First-principles data

With r2SCAN+rVV10, we obtain for Rb3Mg2Cl7 (rubidium magnesium chloride) [I4/mmm] a calculated smallest direct gap of 5.85 eV. Calculations on ScGaF6 [R-3] with hybrid DFT (HSE06) yield a calculated smallest direct gap of 9.30 eV. With hybrid DFT (HSE06), we obtain for LiMgAsO4 [Pnma] a calculated smallest direct gap of 5.85 eV, a mass per unit volume of 3.72 g/cm³ and a formation energy with respect to competing phases of 7 meV atom⁻¹. Calculations on AcZnPO [P4/nmm] with hybrid DFT (HSE06) yield a calculated smallest direct gap of 1.25 eV. Calculations on cadmium thioindate (CdIn2S4) [P-3m1] with DFT (r2SCAN) yield a calculated smallest direct gap of 0.87 eV. In experiments on CdIn2S4 (Fd-3m), the smallest direct gap is 2.62 eV (300 K, absorption). With hybrid DFT (HSE06), we obtain for LiGaGe (lithium gallium germanide) [P63mc] a calculated smallest direct gap of 0.10 eV. Calculations on Li3As [P63/mmc] with hybrid DFT (HSE06) yield a calculated smallest direct gap of 2.55 eV, a mass per unit volume of 2.52 g/cm³ and a formation energy with respect to competing phases of -123 meV atom⁻¹. Experiment gives it a density of 2.45 g/cm³ (Na3As type, X-ray density). With hybrid DFT (HSE06), we obtain for NaIrTe2 (sodium iridium telluride) [R-3m] a calculated smallest direct gap of 1.61 eV. With hybrid DFT (HSE06), we obtain for NaSrP [P4/nmm] a calculated smallest direct gap of 1.95 eV. Calculations on CaSnP2Se6 [P21] with hybrid DFT (HSE06) yield a calculated smallest direct gap of 2.52 eV. Calculations on BaSn2P2 (barium tin phosphide) [P42mc] with hybrid DFT (HSE06) yield a calculated smallest direct gap of 1.64 eV. Calculations on Sc2(CN2)3 [C2/m] with hybrid DFT (HSE06) yield a calculated smallest direct gap of 4.37 eV. Calculations on Zn5Zr2Se4Cl10 [P2] with HSE06+D3 yield a calculated smallest direct gap of 2.95 eV, a mass per unit volume of 3.83 g/cm³ and a formation energy with respect to competing phases of 25 meV atom⁻¹. With hybrid DFT (HSE06), we obtain for Cs2Zr3O7 [P-421m] a calculated smallest direct gap of 5.31 eV. With hybrid DFT (HSE06), we obtain for Na2CuBN2 [I4/mmm] a calculated smallest direct gap of 2.87 eV, a mass per unit volume of 2.99 g/cm³ and a formation energy with respect to competing phases of 110 meV atom⁻¹. Calculations on ZnSe7 (zinc selenide) [C2] with hybrid DFT (HSE06) yield a calculated smallest direct gap of 2.23 eV.